Relaxed structures from a DFT study of As substituting for Si at the coincidence interface of Si-terminated NiSi2(111) with Ti-terminated TiN(111)

They can include metastable forms and reference structures, such as a clean host or a free molecule. Learned potentials proposed many of the starting structures, and made any amorphous part.

A periodic cell (AsN36Ni35Si69Ti48), relaxed in r2SCAN with the first 45 atoms held:
189
Lattice="9.52 3.2978 0 -7.616 6.5957 0 0 0 25.4853" pbc="T T T"
N 3.16 1.16 19.832
N 0.298 1.735 19.925
N 5.089 3.35 19.925
N -3.524 4.99 19.925
N -2.553 2.259 19.969
N 7.909 2.808 19.999
N 2.236 3.923 19.963
N -0.642 4.45 19.999
N -6.387 5.575 19.963
N 4.115 6.116 19.999
N 1.256 6.656 20.042
N -1.602 7.174 19.963
Ti 4.713 1.685 20.968
Ti 1.928 2.243 20.968
Ti -4.779 6.147 20.968
Ti -0.06 0.109 21.111
Ti 3.859 4.474 21.111
Ti -1.936 5.493 21.111
Ti -0.968 2.774 21.222
Ti -3.791 3.374 21.222
Ti 6.621 3.927 21.222
Ti 0.981 4.978 21.207
Ti 2.846 7.258 21.207
Ti -0.061 7.733 21.207
Si 1.123 2.339 23.24
Si 5.199 2.334 23.24
Si -4.46 5.403 23.24
Si 2.999 5.609 23.225
Si -0.523 5.67 23.225
Si 1.291 8.69 23.225
Si -2.553 2.259 23.274
Ni 3.16 1.16 23.7
Ni -0.689 1.115 23.899
Ni -2.493 4.446 23.899
Ni 5.044 4.515 23.899
Ni 1.221 4.475 24.158
Ni 3.162 7.718 24.158
Ni -0.617 7.777 24.158
Si -0.659 3.339 24.746
Si 3.171 3.349 24.654
Si 6.956 3.378 24.746
Si -6.358 6.672 24.654
Si -2.567 6.651 24.654
Si 5.086 6.657 24.746
Si 1.256 6.656 24.872
Si 3.159 1.16 0.646
Si -0.653 1.155 0.753
Si -2.546 4.457 0.752
Si 5.061 4.465 0.753
Si 1.256 4.464 0.904
Si -0.644 7.752 0.904
Si 3.153 7.754 0.905
Ni 3.197 3.333 1.549
Ni -2.593 6.636 1.55
Ni -0.675 3.336 1.596
Ni 6.96 3.392 1.597
Ni 5.096 6.646 1.596
Ni -6.358 6.702 1.55
Ni 1.256 6.657 1.701
Si 5.073 2.238 2.347
Si 1.269 2.277 2.348
Si -4.478 5.559 2.348
Si -2.552 2.259 2.407
Si -0.671 5.548 2.363
Si 3.179 5.541 2.363
Si 1.26 8.879 2.364
Si 3.191 3.343 3.892
Si -0.658 3.351 3.924
Si 6.967 3.369 3.925
Si -2.58 6.636 3.892
Si -6.363 6.69 3.893
Si 5.074 6.651 3.924
Si 1.256 6.655 3.972
Ni 5.091 2.222 4.676
Ni 1.274 2.301 4.676
Ni 3.168 5.545 4.685
Ni -4.501 5.551 4.676
Ni -0.662 5.555 4.685
Ni 1.261 8.867 4.685
Ni -2.553 2.259 4.75
Si -0.612 1.166 5.451
Si 3.159 1.159 5.465
Si 5.052 4.422 5.452
Si -2.575 4.485 5.452
Si 1.254 4.478 5.497
Si -0.63 7.746 5.497
Si 3.143 7.743 5.497
Si 5.061 2.223 7.027
Si 1.287 2.276 7.026
Si 3.142 5.54 7.031
Si -4.486 5.577 7.027
Si -0.654 5.581 7.031
Si 1.278 8.848 7.031
Si -2.553 2.26 7.051
Ni -0.59 1.138 7.736
Ni 5.015 4.417 7.737
Ni -2.562 4.521 7.738
Ni 3.159 1.16 7.752
Ni 1.254 4.489 7.835
Ni -0.621 7.742 7.834
Ni 3.134 7.738 7.835
Si -0.667 3.347 8.471
Si 6.967 3.38 8.47
Si 5.084 6.646 8.471
Si 3.112 3.263 8.717
Si -6.255 6.663 8.717
Si -2.612 6.745 8.717
Si 1.255 6.656 8.694
Si -0.551 1.103 10.038
Si 4.965 4.402 10.038
Si -2.553 4.571 10.038
Si 1.24 4.471 10.189
Si 3.154 7.736 10.189
Si -0.629 7.762 10.189
Ni -0.727 3.354 10.698
Ni 7.002 3.429 10.698
Ni 5.106 6.591 10.697
Ni 3.058 3.397 11.096
Ni -6.344 6.55 11.095
Ni -2.469 6.725 11.095
Ni 1.255 6.656 11.076
Si 0.93 2.237 11.68
Si 5.206 2.55 11.679
Si -4.277 5.287 11.679
Si -0.636 5.463 11.675
Si 3.235 5.617 11.677
Si 1.166 8.89 11.675
Si 3.159 1.16 11.78
As -2.554 2.26 11.761
Ti -0.928 2.858 13.719
Ti -3.883 3.368 13.719
Ti 6.671 3.852 13.719
Ti 0.97 5.045 13.732
Ti 2.794 7.218 13.734
Ti 0 7.71 13.732
Ti 0.012 0.079 13.828
Ti 3.795 4.427 13.829
Ti -1.947 5.572 13.827
Ti 4.734 1.664 13.895
Ti 1.937 2.274 13.895
Ti -4.809 6.142 13.895
N -1.282 1.181 14.912
N -2.255 3.9 14.911
N 5.397 4.996 14.912
N 1.555 0.642 15.025
N 6.358 2.24 14.961
N 3.512 2.808 15.025
N 0.625 3.391 14.96
N -5.122 4.447 14.96
N 2.536 5.576 14.964
N -0.322 6.087 14.964
N -3.207 6.626 15.025
N 1.55 8.307 14.964
Ti -2.553 2.26 16.14
Ti 3.159 1.161 16.223
Ti 0.283 1.722 16.19
Ti 7.911 2.81 16.171
Ti 5.084 3.371 16.19
Ti 2.21 3.924 16.199
Ti -0.647 4.451 16.171
Ti -3.506 4.984 16.189
Ti -6.376 5.553 16.199
Ti 4.116 6.113 16.172
Ti 1.255 6.657 16.194
Ti -1.589 7.196 16.198
N -0.039 0.058 17.457
N 4.769 1.714 17.453
N 1.875 2.277 17.453
N -0.979 2.812 17.458
N -3.818 3.346 17.458
N 6.659 3.918 17.458
N 3.803 4.481 17.458
N 0.939 5.018 17.466
N -1.903 5.537 17.457
N -4.782 6.085 17.453
N 2.832 7.203 17.466
N -0.006 7.749 17.466
Ti 1.555 0.607 18.688
Ti -1.286 1.158 18.742
Ti 6.364 2.259 18.735
Ti 3.483 2.827 18.689
Ti 0.606 3.385 18.735
Ti -2.232 3.906 18.742
Ti -5.106 4.431 18.735
Ti 5.38 5.011 18.742
Ti -3.174 6.643 18.689
Ti 2.52 5.566 18.768
Ti -0.321 6.107 18.768
Ti 1.567 8.296 18.769

A periodic cell (AsN36Ni35Si69Ti48), relaxed in r2SCAN with the first 45 atoms held:
189
Lattice="9.52 3.2978 0 -7.616 6.5957 0 0 0 25.4853" pbc="T T T"
N 3.16 1.16 19.832
N 0.298 1.735 19.925
N 5.089 3.35 19.925
N -3.524 4.99 19.925
N -2.553 2.259 19.969
N 7.909 2.808 19.999
N 2.236 3.923 19.963
N -0.642 4.45 19.999
N -6.387 5.575 19.963
N 4.115 6.116 19.999
N 1.256 6.656 20.042
N -1.602 7.174 19.963
Ti 4.713 1.685 20.968
Ti 1.928 2.243 20.968
Ti -4.779 6.147 20.968
Ti -0.06 0.109 21.111
Ti 3.859 4.474 21.111
Ti -1.936 5.493 21.111
Ti -0.968 2.774 21.222
Ti -3.791 3.374 21.222
Ti 6.621 3.927 21.222
Ti 0.981 4.978 21.207
Ti 2.846 7.258 21.207
Ti -0.061 7.733 21.207
Si 1.123 2.339 23.24
Si 5.199 2.334 23.24
Si -4.46 5.403 23.24
Si 2.999 5.609 23.225
Si -0.523 5.67 23.225
Si 1.291 8.69 23.225
Si -2.553 2.259 23.274
Ni 3.16 1.16 23.7
Ni -0.689 1.115 23.899
Ni -2.493 4.446 23.899
Ni 5.044 4.515 23.899
Ni 1.221 4.475 24.158
Ni 3.162 7.718 24.158
Ni -0.617 7.777 24.158
Si -0.659 3.339 24.746
Si 3.171 3.349 24.654
Si 6.956 3.378 24.746
Si -6.358 6.672 24.654
Si -2.567 6.651 24.654
Si 5.086 6.657 24.746
Si 1.256 6.656 24.872
Si 3.157 1.152 0.645
Si -0.656 1.144 0.752
Si -2.546 4.449 0.752
Si 5.058 4.455 0.751
Si 1.252 4.454 0.904
Si -0.647 7.741 0.904
Si 3.153 7.741 0.904
Ni 3.192 3.322 1.548
Ni -6.359 6.689 1.543
Ni -0.676 3.322 1.596
Ni 6.956 3.38 1.595
Ni -2.596 6.627 1.551
Ni 5.098 6.635 1.593
Ni 1.254 6.644 1.702
Si 5.067 2.228 2.347
Si 1.267 2.26 2.345
Si -4.482 5.546 2.345
Si -2.554 2.244 2.406
Si -0.674 5.533 2.359
Si 3.18 5.528 2.358
Si 1.258 8.869 2.358
Si -0.662 3.323 3.924
Si 3.183 3.321 3.89
Si 6.96 3.345 3.922
Si -2.587 6.617 3.893
Si 5.076 6.628 3.919
Si -6.367 6.665 3.885
Si 1.253 6.632 3.972
Ni 5.079 2.204 4.678
Ni 1.268 2.266 4.674
Ni -4.508 5.526 4.673
Ni -0.67 5.527 4.678
Ni 3.174 5.523 4.676
Ni 1.257 8.847 4.676
Ni -2.556 2.228 4.75
Si -2.585 4.454 5.443
Si -0.618 1.138 5.46
Si 3.154 1.13 5.468
Si 1.255 4.448 5.471
Si 5.049 4.399 5.466
Si -0.637 7.722 5.475
Si 3.136 7.719 5.493
Si 1.287 2.23 7.025
Si 5.051 2.191 7.029
Si -4.503 5.539 7.025
Si -0.667 5.54 7.018
Si 3.147 5.509 7.021
Si 1.27 8.823 7.021
Si -2.561 2.217 7.052
Ni -2.581 4.469 7.724
Ni -0.599 1.105 7.757
Ni 3.158 1.115 7.758
Ni 1.261 4.449 7.785
Ni 5.016 4.387 7.768
Ni -0.628 7.707 7.793
Ni 3.112 7.706 7.831
Si -0.663 3.325 8.448
Si 6.963 3.333 8.473
Si 5.055 6.617 8.48
Si 3.13 3.223 8.716
Si -6.271 6.633 8.73
Si 1.233 6.609 8.673
Si -2.603 6.676 8.702
Si -2.61 4.421 10.015
Si -0.596 1.081 10.07
Si 1.281 4.387 10.114
Si 4.998 4.387 10.089
Si -0.65 7.761 10.13
Si 3.12 7.704 10.186
Ni -0.727 3.295 10.665
Ni 6.996 3.401 10.704
Ni 5.05 6.558 10.717
Ni 1.217 6.611 11.041
Ni -2.465 6.65 11.043
Ni 3.076 3.346 11.104
Ni -6.364 6.51 11.106
Si -2.573 2.236 11.64
Si 0.913 2.184 11.683
Si 5.231 2.487 11.678
Si -4.27 5.247 11.686
Si 3.188 5.569 11.668
Si 1.145 8.848 11.679
Si 3.168 1.114 11.772
As -0.637 5.329 11.803
Ti -0.933 2.863 13.683
Ti -3.871 3.366 13.702
Ti 6.673 3.859 13.699
Ti 2.8 7.226 13.716
Ti 0.014 0.084 13.817
Ti 3.797 4.431 13.829
Ti 0.987 5.053 13.787
Ti 0.002 7.731 13.768
Ti 4.728 1.67 13.905
Ti 1.936 2.281 13.887
Ti -1.962 5.579 13.862
Ti -4.813 6.14 13.892
N -1.282 1.186 14.897
N -2.252 3.902 14.911
N 5.401 4.998 14.902
N 1.554 0.647 15.021
N 6.357 2.249 14.966
N 3.509 2.814 15.027
N 0.62 3.393 14.957
N -5.117 4.445 14.957
N 2.551 5.584 14.975
N -0.322 6.093 14.978
N -3.217 6.636 15.038
N 1.557 8.311 14.967
Ti -2.55 2.263 16.131
Ti 3.155 1.165 16.225
Ti 0.28 1.73 16.182
Ti 7.912 2.818 16.172
Ti 5.087 3.374 16.189
Ti 2.212 3.924 16.205
Ti -0.647 4.453 16.18
Ti -3.51 4.985 16.192
Ti -6.376 5.555 16.197
Ti 4.12 6.117 16.169
Ti 1.256 6.662 16.205
Ti -1.587 7.201 16.209
N -0.038 0.062 17.455
N 4.767 1.718 17.456
N 1.873 2.279 17.454
N -0.979 2.812 17.457
N -3.816 3.347 17.458
N 6.66 3.921 17.457
N 3.805 4.484 17.459
N 0.941 5.02 17.47
N -1.904 5.538 17.461
N -4.783 6.087 17.454
N 2.836 7.206 17.468
N -0.005 7.754 17.47
Ti 1.554 0.608 18.688
Ti -1.286 1.159 18.74
Ti 6.364 2.261 18.736
Ti 3.482 2.828 18.69
Ti 0.606 3.385 18.736
Ti -2.232 3.906 18.741
Ti -5.106 4.432 18.736
Ti 5.381 5.012 18.741
Ti -3.175 6.643 18.689
Ti 2.521 5.568 18.769
Ti -0.32 6.107 18.773
Ti 1.567 8.298 18.77

A periodic cell (AsN36Ni35Si69Ti48), relaxed in r2SCAN with the first 45 atoms held:
189
Lattice="9.52 3.2978 0 -7.616 6.5957 0 0 0 25.4853" pbc="T T T"
N 3.16 1.16 19.832
N 0.298 1.735 19.925
N 5.089 3.35 19.925
N -3.524 4.99 19.925
N -2.553 2.259 19.969
N 7.909 2.808 19.999
N 2.236 3.923 19.963
N -0.642 4.45 19.999
N -6.387 5.575 19.963
N 4.115 6.116 19.999
N 1.256 6.656 20.042
N -1.602 7.174 19.963
Ti 4.713 1.685 20.968
Ti 1.928 2.243 20.968
Ti -4.779 6.147 20.968
Ti -0.06 0.109 21.111
Ti 3.859 4.474 21.111
Ti -1.936 5.493 21.111
Ti -0.968 2.774 21.222
Ti -3.791 3.374 21.222
Ti 6.621 3.927 21.222
Ti 0.981 4.978 21.207
Ti 2.846 7.258 21.207
Ti -0.061 7.733 21.207
Si 1.123 2.339 23.24
Si 5.199 2.334 23.24
Si -4.46 5.403 23.24
Si 2.999 5.609 23.225
Si -0.523 5.67 23.225
Si 1.291 8.69 23.225
Si -2.553 2.259 23.274
Ni 3.16 1.16 23.7
Ni -0.689 1.115 23.899
Ni -2.493 4.446 23.899
Ni 5.044 4.515 23.899
Ni 1.221 4.475 24.158
Ni 3.162 7.718 24.158
Ni -0.617 7.777 24.158
Si -0.659 3.339 24.746
Si 3.171 3.349 24.654
Si 6.956 3.378 24.746
Si -6.358 6.672 24.654
Si -2.567 6.651 24.654
Si 5.086 6.657 24.746
Si 1.256 6.656 24.872
Si 3.16 1.166 0.646
Si -0.654 1.16 0.753
Si -2.544 4.465 0.754
Si 5.06 4.471 0.753
Si 1.257 4.469 0.905
Si -0.642 7.759 0.904
Si 3.155 7.761 0.904
Ni -0.673 3.341 1.596
Ni 3.197 3.338 1.55
Ni 6.959 3.399 1.595
Ni -2.591 6.647 1.553
Ni -6.357 6.71 1.551
Ni 5.098 6.655 1.594
Ni 1.259 6.663 1.701
Si -4.477 5.569 2.346
Si -2.552 2.267 2.406
Si 1.27 2.285 2.352
Si 5.073 2.25 2.355
Si 3.183 5.547 2.362
Si -0.669 5.555 2.36
Si 1.26 8.888 2.36
Si -0.656 3.363 3.924
Si 3.192 3.355 3.895
Si 6.968 3.385 3.924
Si -6.362 6.705 3.895
Si -2.576 6.657 3.896
Si 5.076 6.667 3.922
Si 1.262 6.67 3.973
Ni 5.093 2.246 4.69
Ni -2.555 2.273 4.747
Ni 1.274 2.313 4.685
Ni -4.497 5.57 4.674
Ni -0.657 5.569 4.676
Ni 3.177 5.555 4.68
Ni 1.261 8.884 4.678
Si -2.572 4.501 5.44
Si -0.616 1.181 5.455
Si 3.163 1.177 5.471
Si 5.056 4.445 5.476
Si 1.261 4.495 5.494
Si -0.625 7.761 5.494
Si 3.145 7.759 5.485
Si 1.298 2.293 7.039
Si 5.07 2.256 7.044
Si -4.486 5.605 7.028
Si -0.641 5.6 7.021
Si 3.154 5.561 7.028
Si 1.28 8.875 7.025
Si -2.553 2.28 7.05
Ni -0.599 1.162 7.743
Ni -2.552 4.537 7.715
Ni 3.174 1.187 7.755
Ni 1.269 4.517 7.827
Ni 5.03 4.459 7.78
Ni -0.609 7.755 7.824
Ni 3.131 7.763 7.804
Si -0.644 3.369 8.459
Si 6.973 3.389 8.482
Si 5.075 6.699 8.482
Si 3.129 3.299 8.735
Si -6.261 6.7 8.72
Si 1.273 6.683 8.704
Si -2.6 6.759 8.726
Si -2.511 4.517 9.975
Si -0.643 1.18 10.056
Si 5.002 4.47 10.094
Si 1.247 4.499 10.181
Si -0.608 7.788 10.173
Si 3.139 7.794 10.179
Ni -0.732 3.393 10.694
Ni 6.974 3.428 10.711
Ni 5.113 6.645 10.709
Ni -6.464 6.669 11.025
Ni 3.064 3.456 11.113
Ni 1.257 6.674 11.089
Ni -2.413 6.788 11.093
Si -2.537 2.248 11.639
Si 3.127 1.168 11.729
Si 0.915 2.293 11.672
Si 5.174 2.593 11.695
Si -0.619 5.474 11.676
Si 3.251 5.665 11.682
Si 1.157 8.914 11.674
As -3.876 5.181 11.939
Ti -0.93 2.856 13.7
Ti -3.86 3.345 13.738
Ti 6.673 3.858 13.699
Ti 0.973 5.037 13.734
Ti 2.786 7.211 13.748
Ti -0.006 7.702 13.722
Ti 0.007 0.084 13.825
Ti 3.8 4.422 13.821
Ti -1.942 5.569 13.841
Ti 4.733 1.659 13.895
Ti 1.935 2.265 13.882
Ti -4.828 6.138 13.903
N -1.286 1.182 14.903
N -2.25 3.896 14.922
N 5.399 4.981 14.915
N 1.548 0.642 15.029
N 6.356 2.241 14.95
N 3.509 2.803 15.018
N 0.624 3.388 14.958
N -5.118 4.438 14.963
N 2.538 5.571 14.965
N -0.308 6.09 14.968
N -3.216 6.621 15.028
N 1.546 8.308 14.961
Ti -2.549 2.252 16.143
Ti 3.158 1.164 16.224
Ti 0.276 1.725 16.186
Ti 7.909 2.808 16.164
Ti 5.084 3.365 16.187
Ti 2.212 3.921 16.197
Ti -0.645 4.45 16.172
Ti -3.512 4.984 16.2
Ti -6.377 5.545 16.2
Ti 4.116 6.109 16.173
Ti 1.255 6.654 16.197
Ti -1.591 7.194 16.197
N -0.041 0.057 17.455
N 4.769 1.712 17.453
N 1.874 2.276 17.451
N -0.98 2.811 17.458
N -3.818 3.344 17.46
N 6.659 3.915 17.457
N 3.804 4.478 17.457
N 0.941 5.016 17.467
N -1.902 5.536 17.458
N -4.783 6.084 17.455
N 2.832 7.202 17.467
N -0.007 7.748 17.465
Ti 1.555 0.606 18.686
Ti -1.286 1.158 18.742
Ti 6.363 2.26 18.734
Ti 3.482 2.826 18.689
Ti 0.606 3.383 18.733
Ti -2.231 3.905 18.743
Ti -5.107 4.43 18.737
Ti 5.38 5.01 18.741
Ti -3.174 6.642 18.689
Ti 2.52 5.565 18.768
Ti -0.321 6.106 18.769
Ti 1.566 8.296 18.769

A periodic cell (AsN36Ni35Si69Ti48), relaxed in r2SCAN with the first 45 atoms held:
189
Lattice="9.52 3.2978 0 -7.616 6.5957 0 0 0 25.4853" pbc="T T T"
N 3.16 1.16 19.832
N 0.298 1.735 19.925
N 5.089 3.35 19.925
N -3.524 4.99 19.925
N -2.553 2.259 19.969
N 7.909 2.808 19.999
N 2.236 3.923 19.963
N -0.642 4.45 19.999
N -6.387 5.575 19.963
N 4.115 6.116 19.999
N 1.256 6.656 20.042
N -1.602 7.174 19.963
Ti 4.713 1.685 20.968
Ti 1.928 2.243 20.968
Ti -4.779 6.147 20.968
Ti -0.06 0.109 21.111
Ti 3.859 4.474 21.111
Ti -1.936 5.493 21.111
Ti -0.968 2.774 21.222
Ti -3.791 3.374 21.222
Ti 6.621 3.927 21.222
Ti 0.981 4.978 21.207
Ti 2.846 7.258 21.207
Ti -0.061 7.733 21.207
Si 1.123 2.339 23.24
Si 5.199 2.334 23.24
Si -4.46 5.403 23.24
Si 2.999 5.609 23.225
Si -0.523 5.67 23.225
Si 1.291 8.69 23.225
Si -2.553 2.259 23.274
Ni 3.16 1.16 23.7
Ni -0.689 1.115 23.899
Ni -2.493 4.446 23.899
Ni 5.044 4.515 23.899
Ni 1.221 4.475 24.158
Ni 3.162 7.718 24.158
Ni -0.617 7.777 24.158
Si -0.659 3.339 24.746
Si 3.171 3.349 24.654
Si 6.956 3.378 24.746
Si -6.358 6.672 24.654
Si -2.567 6.651 24.654
Si 5.086 6.657 24.746
Si 1.256 6.656 24.872
Si 3.154 1.166 0.644
Si -0.661 1.16 0.753
Si -2.551 4.465 0.754
Si 5.054 4.472 0.752
Si 1.249 4.469 0.904
Si -0.651 7.758 0.903
Si 3.145 7.762 0.903
Ni 3.19 3.339 1.546
Ni -6.365 6.711 1.548
Ni -0.681 3.34 1.597
Ni 6.949 3.397 1.595
Ni -2.6 6.647 1.555
Ni 5.087 6.659 1.591
Ni 1.248 6.662 1.699
Si 1.263 2.285 2.348
Si -4.487 5.571 2.348
Si 5.062 2.249 2.355
Si -2.565 2.268 2.398
Si 3.173 5.548 2.357
Si -0.679 5.555 2.362
Si 1.251 8.888 2.355
Si -0.674 3.362 3.924
Si 3.177 3.356 3.89
Si 6.949 3.383 3.922
Si -6.377 6.707 3.89
Si -2.594 6.656 3.898
Si 5.055 6.672 3.917
Si 1.241 6.668 3.97
Ni 5.073 2.246 4.694
Ni -2.581 2.274 4.732
Ni 1.261 2.315 4.681
Ni -4.518 5.574 4.678
Ni -0.678 5.566 4.682
Ni 3.157 5.556 4.673
Ni 1.246 8.883 4.67
Si -0.639 1.185 5.425
Si -2.597 4.497 5.439
Si 3.144 1.178 5.477
Si 5.032 4.447 5.472
Si 1.243 4.496 5.494
Si -0.643 7.762 5.487
Si 3.125 7.756 5.484
Si -2.592 2.283 7.034
Si 1.273 2.296 7.031
Si 5.039 2.256 7.045
Si -4.518 5.605 7.033
Si -0.672 5.601 7.025
Si 3.122 5.562 7.021
Si 1.258 8.873 7.014
Ni -0.633 1.171 7.696
Ni -2.592 4.531 7.715
Ni 3.141 1.186 7.77
Ni 1.24 4.515 7.828
Ni 4.993 4.462 7.776
Ni -0.63 7.763 7.813
Ni 3.101 7.754 7.805
Si -0.68 3.368 8.439
Si 6.947 3.4 8.457
Si 5.038 6.696 8.504
Si 3.099 3.301 8.744
Si -6.328 6.691 8.678
Si 1.243 6.68 8.716
Si -2.608 6.751 8.7
Si -0.68 1.196 9.999
Si -2.575 4.532 9.978
Si 4.96 4.471 10.092
Si 1.221 4.473 10.189
Si -0.637 7.801 10.166
Si 3.109 7.792 10.195
Ni -0.774 3.393 10.659
Ni 6.955 3.469 10.678
Ni 5.057 6.658 10.749
Ni -6.575 6.644 10.978
Ni 3.043 3.425 11.147
Ni -2.41 6.725 11.066
Ni 1.213 6.66 11.099
Si -2.571 2.285 11.65
Si 0.773 2.257 11.724
Si 5.221 2.633 11.724
Si -0.655 5.425 11.693
Si 3.194 5.635 11.676
As -4.534 7.613 11.719
Si 1.08 8.917 11.683
Si -3.772 5.099 11.956
Ti -0.94 2.866 13.707
Ti 6.68 3.862 13.699
Ti 0.982 5.039 13.734
Ti 2.804 7.215 13.728
Ti 0 7.698 13.744
Ti 0.008 0.09 13.815
Ti -3.856 3.347 13.758
Ti 3.808 4.425 13.819
Ti 4.738 1.662 13.884
Ti 1.931 2.274 13.868
Ti -1.936 5.56 13.86
Ti -4.805 6.123 13.9
N -1.281 1.183 14.905
N -2.249 3.895 14.944
N 5.405 4.978 14.924
N 1.556 0.645 15.013
N 6.358 2.24 14.952
N 3.511 2.804 15.01
N 0.627 3.387 14.959
N -5.114 4.438 14.97
N 2.544 5.572 14.964
N -0.304 6.088 14.977
N -3.211 6.626 15.029
N 1.556 8.305 14.954
Ti 3.159 1.162 16.22
Ti 0.284 1.722 16.182
Ti -2.546 2.249 16.154
Ti 7.915 2.807 16.164
Ti 5.086 3.362 16.186
Ti 2.216 3.918 16.193
Ti -0.638 4.453 16.18
Ti -3.505 4.987 16.208
Ti -6.375 5.55 16.193
Ti 4.117 6.109 16.174
Ti 1.26 6.656 16.198
Ti -1.589 7.194 16.2
N 1.877 2.276 17.449
N -0.038 0.058 17.454
N 4.768 1.711 17.453
N -0.975 2.809 17.459
N -3.816 3.344 17.463
N 6.66 3.913 17.458
N 3.806 4.478 17.456
N 0.946 5.016 17.467
N -1.899 5.536 17.463
N -4.783 6.087 17.454
N 2.835 7.204 17.466
N -0.004 7.748 17.465
Ti 1.555 0.606 18.686
Ti -1.284 1.157 18.742
Ti 6.364 2.26 18.733
Ti 3.483 2.826 18.689
Ti 0.608 3.382 18.733
Ti -2.231 3.905 18.746
Ti -5.106 4.431 18.736
Ti 5.38 5.01 18.743
Ti -3.173 6.643 18.69
Ti 2.521 5.565 18.769
Ti -0.32 6.106 18.771
Ti 1.568 8.296 18.769
